| formula | case | method | remark | result |
|---|---|---|---|---|
| bare ruthenium(0001) | reaction Ru(EtCp)(NC4H4) → Ru(EtCp)* + NC4H4* (Ru(EtCp)(NC4H4) = (ethylcyclopentadienyl)(pyrrolyl)ruthenium), 1.01 nm² supercell | rev-vdW-DF2//r²SCAN+rVV10 | not checked against measurements | reaction energy (from the separated reactants to the adsorbed products) -3.54 eV |
| bare W(110) | reaction Hf(NEtMe)4 → C12H31HfN4* + H* (by C-H scission; Hf(NEtMe)4 = tetrakis(ethylmethylamido)hafnium) at a full inhibitor layer of acetylacetone (enol) (bound by Hacac → C5H7O2* + ½ H2; 2.7 per nm²), less one molecule per cell,, 1.48 nm² cell | rev-vdW-DF2//r²SCAN+rVV10 | not checked against measurements; other bonds change too | reaction energy (from the separated reactants to the adsorbed products) -1.15 eV |
| reaction TiCl* + H* → Ti* + HCl* on Si-terminated C49-TiSi2(021) (axes a < c < b) | - | RPBE//rev-vdW-DF2 | this method puts whole depositions too far uphill | reaction energy (each species adsorbed separately) 2.19 eV |
| dehydrated amorphous SiO2 with 1.4 free OH groups per nm² and strained, exposed Si atoms | reaction SnCl4 → SnCl3* + Cl*, 1.45 nm² supercell | optB88-vdW//r²SCAN+rVV10 | not checked against measurements; one patch of a glass that a learned potential made; the slab has a lower form | reaction energy (from the separated reactants to the adsorbed products) -1.26 eV |
| the reaction Ir(hfac)* + O* → Ir* + CF3C(O)2CHC(CF3)O* on Ir(111) | hfac: hexafluoroacetylacetonate | optB88-vdW//rev-vdW-DF2 | this method puts whole depositions too far uphill | reaction energy (each species adsorbed separately) 0.67 eV |
| the reaction CCO* → C2* + O* on Mo(110) precovered with 10.7 O per nm² | 1.12 nm² cell | rev-vdW-DF2 | not checked against measurements; the layer rearranges into a higher form than its reference, and a lower one may exist; the layer has a lower arrangement that the search missed | reaction energy (each species adsorbed separately) 0.01 eV |
| the reaction Zn(C2H5)* + H* → Zn* + C2H6* on Ni(111) | - | rev-vdW-DF2 | this method puts whole depositions too far uphill | reaction energy (each species adsorbed separately) -0.02 eV |
| reaction Ni(dmap)2* + H* → Ni(dmap)* + Hdmap* on Ni-terminated δ-Ni2Si(100) (axes b < a < c) | Hdmap: 1-dimethylamino-2-propanol, dmap: 1-dimethylamino-2-propoxide | optB88-vdW//rev-vdW-DF2 | this method puts whole depositions too far uphill | reaction energy (each species adsorbed separately) -1.38 eV |
| AlH(CH3)F* ⟶ Al(CH3)F* + H* at the Al-terminated (110) facet of γ-phase TiAl | - | RPBE//rev-vdW-DF2 | this method puts whole depositions too far uphill | reaction energy (each species adsorbed separately) -0.48 eV |
| 2×1 reconstruction of Si(100) with one OH and one H coadsorbed on each dimer and OH at the same end of every dimer in a row | reaction OH* + BuSH → SBu* + H2O (BuSH = butanethiol), 1.18 nm² supercell | ωB97M-V//r²SCAN+rVV10 | not checked against measurements | reaction energy (from the separated reactants to the adsorbed products) -0.65 eV; reaction energy (from the separated reactants to the separated products) -0.12 eV; reaction energy (from the separated reactants to the separated products, with the surface annealed) -0.24 eV; desorption energy of the gaseous product 0.53 eV |
| TiN (100), bare | reaction TiCl4 → TiCl3* + Cl*, 1.16 nm² supercell | r²SCAN+rVV10 | not checked against measurements; the path was followed in a higher electronic state | reaction energy (from the separated reactants to the adsorbed products) -3.37 eV |
| the reaction Ru(dmbd)(CO)* → Ru(CO)* + dmbd* on Al-terminated RuAl(100) | dmbd: 2,3-dimethylbutadiene | RPBE//rev-vdW-DF2 | this method puts whole depositions too far uphill | reaction energy (each species adsorbed separately) 0.75 eV |
| the reaction CHNH2* → CNH2* + H* on Ni/Si-terminated NiSi(111) | - | r²SCAN+rVV10//rev-vdW-DF2 | not checked against measurements | reaction energy (each species adsorbed separately) 0.26 eV |
| bare copper(111) | reaction [Cl]* + Hf(NMe2)4 → NMe2* + [Cl]Hf(NMe2)3 (Hf(NMe2)4 = tetrakis(dimethylamido)hafnium) at a full inhibitor layer of trichloro(propyl)silane (bound by Si(nPr)Cl3 → SiC3H7Cl2* + Cl*; 2.0 per nm²), 1.48 nm² supercell | optB88-vdW//r²SCAN+rVV10 | not checked against measurements; the separated products may be too high | reaction energy (from the separated reactants to the separated products) -0.22 eV |
| reaction Rh(CH2CHCHCH)(Cp)* → Rh(Cp)* + CH2CHCHCH* on Rh(111) | - | rev-vdW-DF2 | this method puts whole depositions too far uphill | reaction energy (each species adsorbed separately) 0.02 eV |
| otherwise H-covered Si(110) | reaction SiHCl(g) → SiHCl* (addition to dangling bonds; the Si atom bridges the two sites) at two bonded surface atoms (bare Ge and bare Ge), 1.25 nm² cell | HSE06-D3(BJ)//r²SCAN+rVV10 with a CCSD(T) cluster correction | not checked against measurements | reaction energy (from the separated reactants to the product) -2.43 eV |
| cyclo[CH(SiH)CHCHCHCH]* ⟶ cyclo[CH(Si)CHCHCHCH]* + H* on NiSi2(111) with Si termination | - | r²SCAN+rVV10//rev-vdW-DF2 | not checked against measurements | reaction energy (each species adsorbed separately) 0.09 eV |
| surface reaction NHNH(ads) → NHN(ads) + H(ads) on the Mo/N-terminated (001) plane of β-Mo2N | - | RPBE//rev-vdW-DF2 | not checked against measurements | reaction energy (each species adsorbed separately) -0.03 eV |
| a-Si3N4 with 4.3 NH2/nm² and 4.3 NH/nm² | reaction Ta(NtBu)(NMe2)3 → TaC10H27N4* (in which the surface's N-Si bond parts; Ta(NtBu)(NMe2)3 = (tert-butylimido)tris(dimethylamido)tantalum), 1.16 nm² supercell | rev-vdW-DF2//r²SCAN+rVV10 | not checked against measurements; its edge-sharing tetrahedra may be unusually reactive; one patch of a glass that a learned potential made; other bonds change too; the slab has a lower form | reaction energy (from the separated reactants to the adsorbed products) -1.40 eV |
| the reaction AlCl* → Al* + Cl* on Al-terminated θ-CuAl2(001) | - | r²SCAN+rVV10//rev-vdW-DF2 | this method puts whole depositions too far uphill | reaction energy (each species adsorbed separately) -0.25 eV |
| (100) germanium with a 2×1 dimer reconstruction and every dimer atom singly F-terminated | etch step (*Ge)2(*GeF)GeF + F2(g) → (*Ge)2GeF2 + *GeF2 (F2 breaking the Ge-Ge dimer bond), 1.28 nm² surface cell | RPBE//r²SCAN+rVV10 | not checked against measurements | reaction energy (from the separated reactants to the product) -5.74 eV |